Simulation summary

Q: What does SevenNet-l3i5 (machine-learned potential) give for HZO [P2<sub>1</sub>]?
A: The formation energy is -3.42 eV per atom.